DFT results

Cd3STe2 (Imm2, orthorhombic) by DFT-LDA (remark: doubtful: it includes the strain energy of another functional's geometry) → formation enthalpy -0.43 eV per atom
PbSnSe2 (P2/m), S substituting for Se (site 4 of 4), 1 in 16 by DFT (PBEsol) → cell parameter a 8.471 Å, b-axis length 6.005 Å, c-axis length 9.485 Å, ⟨d⟩ from the doped site to its 6 NNs 2.949 Å, atomic volume change ΔΩ/Ω_0 -0.635 %
SrPb3Ti4O12 (Amm2), In substituting for Pb (site 1 of 3), 1 in 6 by MACE-MPA-0 (machine-learned potential) (remark: doubtful: it relaxed to a cell whose proportions differ from the given one's by over 8%) → ΔE_sub 0.96 eV
CrNi4 (I4/m) by MEAM (force field) → average volume per atom 11.1 Å^3/atom
Ag4Cu (C2/c, monoclinic), (001) slab, 9.2 Å film by HISS → calculated band gap 0.00 eV
HfRhGe (P-62m, hexagonal), (10-10) slab, 22.7 Å film by HSE06 hybrid DFT → vacuum work function 3.92 eV
ordered Mg0.2Cd0.8Se (I-4, tetragonal), (100) slab, 19.1 Å film by HISS (remark: doubtful: it includes the strain energy of another functional's geometry) → specific surface energy 0.71 J/m^2
Li2PbSnS2Se2 (C2), As substituting for S, 1 in 8 by HSE06 hybrid DFT → calculated width of the largest electronic gap close to E_F 1.035 eV, calculated energy gap between occupied and unoccupied states 0.881 eV, total spin magnetic moment of the cell 1 μB, max. atomic spin moment m_s 0.410 μB
VMoC (P3m1, trigonal) by BEEF-vdW → N(E) within ~0.2 eV of E_F 0.501 states/eV per atom, average Fermi velocity 4.542 10⁵ m/s
KBaHgSb (F-43m, cubic), (110) slab, 14.4 Å film by DFT (PBEsol) → ionisation energy 3.06 eV
double perovskite Sr2AlTaO6 (Fm-3m), Au substituting for Ta, 1 in 4 by AM05 (remark: doubtful: it includes the strain energy of another functional's geometry) → ΔE_sub 11.61 eV
ordered In0.375Ga0.625P0.75As0.25 (R3m, rhombohedral), neutral In-site vacancy (V_{In}) (site 2 of 3), 48-atom cell by MS-PBEl → calculated width of the largest electronic gap close to E_F 0.323 eV, calculated energy gap between occupied and unoccupied states 0.000 eV
Nb2TiSe6 (C2/m, monoclinic) by DFT-LDA → calculated band gap 0.00 eV
ZnCrPO5 (P-1, triclinic), neutral Li in an interstitial position (Li_{i}), 32-atom cell by r2SCAN+rVV10 (remark: doubtful: the moment doesn't fit the electron count, so bands are partly filled on this k-mesh) → total spin magnetic moment of the cell 0.787 μB, max. atomic spin moment m_s 2.957 μB
ordered Hf0.8Zr0.2S1.6Te0.4, neutral S-site vacancy (V_{S}) (site 2 of 4) in a sheet, 30-atom cell, from the pure elements by MACE-MPA-0 (machine-learned potential) → formation energy E_f 2.85 eV
HfZrSe2Te2 (P3m1), Nb substituting for Zr (site 1 of 2), 1 in 6 by HSE06+D3(BJ) → ΔE_sub 2.27 eV